Computed values

[r2SCAN] GeSi5 [Imm2], neutral Ge interstitial, 30-atom cell, Ge-rich: E_f = 4.52 eV
[PBEsol+D3(BJ)] InGa7Se7S [P3m1, trigonal], neutral selenium vacancy (site 1 of 7), 48 atoms per supercell, pure elements as reference (remark: doubtful: it includes the strain energy of another functional's geometry): E_f = 3.13 eV